First-principles data

HSE06@PBE gives a neutral N interstitial in Hf2N2O (I4/mmm) (25-atom cell) a calculated largest gap near E$_{F}$ of 2.000 eV, a calculated highest occupied to lowest unoccupied eigenvalue gap of 2.000 eV, a total spin moment per cell of 1 μ_B and a largest local magnetic moment (spin contribution) of 0.212 μ_B. LDA predicts that Cd$_{\mathrm{In}}$ in ordered Sc$_{0.8}$In$_{0.2}$N (No. 139) (1 in 5) (remark: doubtful) has a total spin moment per cell of 0.407 μ_B and a largest local magnetic moment (spin contribution) of 0.088 μ_B. PET-OMat-S (machine-learned potential) gives neutral V$_{\mathrm{S}}$ in HfSSe (No. 156) (under +1.5% of biaxial strain in the (0001) plane, 27-atom cell, from the pure elements) (remark: doubtful: it includes the strain energy of another functional's geometry) a formation enthalpy of 3.4 eV. r2SCAN predicts that Pb$_{\mathrm{Al}}$ (site 3 of 3) in ordered Ga$_{0.5}$Al$_{0.5}$As (No. 156) (1 in 12) has a ΔE$_{sub}$ of 2.3 eV. r2SCAN+D3(BJ) predicts that a free-standing 2D crystal of SiSSe (No. 156) (1 layer) has a calculated electronic band gap of 1.0 eV. PBEsol predicts that neutral C$_{\mathrm{S}}$ in Na$_{4}$CaCS (No. 187) (28-atom cell) (remark: doubtful) has a near-Fermi-level density of states (DOS, window half-width ≈ 0.4 eV) of 0.373 states/eV per atom. r2SCAN predicts that a tetragonal NiZn(1 1 0) slab (5.7 Å film) has an average nearest-neighbor distance of 2.440 Å, a slab thickness d between the centres of the outermost atoms of 3.957 Å and a shortest nearest-neighbor distance of 2.390 Å. PBEsol predicts that ordered Cs$_{0.5}$Rb$_{0.5}$NaBeF$_{4}$ (No. 143) has a VRH shear modulus G of 9.05 GPa, a polycrystalline Young's modulus (Hill) of 24.31 GPa, a Γ-point frequency of the computational cell's topmost phonon branch of 837.2 cm^-1, a mixing enthalpy with respect to P63 RbNaBeF$_{4}$ and P63 CsNaBeF$_{4}$ of 1.465 meV/atom, an isotropic Poisson ratio (VRH) of 0.343 and a polycrystalline longitudinal elastic wave velocity v$_{l}$ of 3.537 km s⁻¹. r2SCAN+rVV10 predicts that neutral V$_{\mathrm{Mo}}$ (next to 6 Se) in MoSSe (No. 187) (24-atom cell, from the pure elements) (remark: doubtful: it includes the strain energy of another functional's geometry) has a formation enthalpy of 5.5 eV. PBEsol predicts that a neutral O vacancy (site 2 of 2) in Ag3In2BiO6 (C2/m) (36-atom cell) has an avg. 1NN radial relaxation around the defect (+ outward, − inward) of -0.214 Å and a maximum change in position of a host atom of 0.587 Å. PBE gives the (11-20) surface of Sc2CO (P-6m2) (3.8 Å film) a calculated smallest direct gap of 0.265 eV. PET-MAD-S 1.6 (machine-learned potential) gives PbSn$_{4}$Se$_{5}$ (No. 139) a volume per atom of 28 Å^3/atom. LDA predicts that a sheet of LiSbO2 (P4mm) (3 layers) has a directionally averaged hole effective mass (harmonic mean) of 0.729 m0. PBEsol+D3(BJ) predicts that the (11-20) surface of HgZn4S5 (R3m) (5.8 Å film) has an ionisation energy of 6.0 eV. PW91 predicts that IrCoNi2Si4 (Pm) has a volume per atom of 13 Å^3/atom. MACE-MPA-0 (machine-learned potential) gives ordered CoGe$_{0.5}$Si$_{0.5}$ (No. 4) a volume per atom of 12 Å^3/atom.